crystal	symmetry	case	theory	remark	E_form [eV]
MgZrGa6	P4/mmm, No. 123	neutral Mg vacancy (V_Mg), 32-atom cell, chemical potentials of the pure elements	DFT (LDA)	doubtful: it includes the strain energy of another functional's geometry	0.50
LuCu2O4	I41/a	neutral O vacancy, 28-atom cell, from the pure elements	MACE-MPA-0 (machine-learned potential)	-	2.24
Cd4SSeTe2	Pmm2	neutral S vacancy, 32-atom cell, from the pure elements	DFT (LDA)	-	2.72
NbTi5O12	C2/m, No. 12	neutral H in an interstitial position (H_i), 36-atom cell, chemical potentials of the pure elements	MACE-MPA-0 (machine-learned potential)	-	0.34
YBiO2F2	P-4m2, No. 115	neutral interstitial O (O_i), 24-atom cell, chemical potentials of the pure elements	DFT-PBEsol	-	1.23
Mg3LaAl8	P3	neutral Al vacancy (site 1 of 4), 36-atom cell, from the pure elements	hybrid DFT (HSE06)	doubtful: it includes the strain energy of another functional's geometry	0.63
TaV2Fe3	P4/mmm, No. 123	neutral Ta vacancy (Vac_Ta), 24-atom cell, chemical potentials of the pure elements	AM05	doubtful: it includes the strain energy of another functional's geometry	3.96
MgNi6Ga8	R-3, No. 148	neutral interstitial Ni (Ni_i), 30-atom cell, chemical potentials of the pure elements	PET-OMat-S (machine-learned potential)	-	-0.14
WPd12	Im-3, No. 204	neutral Pd vacancy (V_Pd), 26-site supercell, μ_W at the W-rich limit	MACE-MPA-0 (machine-learned potential)	-	1.26
CoPtF6	P-31c, No. 163	neutral Co vacancy (V_Co), 48-atom cell, chemical potentials of the pure elements	DFT (r2SCAN)	doubtful	4.98
AgCu7	Cmmm, No. 65	neutral Ag-on-Cu antisite defect (Ag_Cu) (site 3 of 3), 32-site supercell, μ_Cu at the Cu-rich limit	DFT-PBEsol	-	-0.03
B2S2O9	-	neutral B vacancy in a sheet, 52-atom cell, from the pure elements	DFT (r2SCAN)	doubtful: it includes the strain energy of another functional's geometry	10.86